Pd5CuAs in P4/mmm, neutral Pd-on-Cu antisite, 28-atom cell, from the pure elements; DFT-HSE06 (remark: doubtful: it includes the strain energy of another functional's geometry); formation enthalpy: 0.27 eV
PdCuGa in No. 107, (100) surface plane, 7.7 Å film; DFT-r2SCAN; mean nearest-neighbor separation: 2.511 Å; height difference between the highest and lowest nuclei in the film: 6.183 Å; shortest interatomic distance d_min: 2.426 Å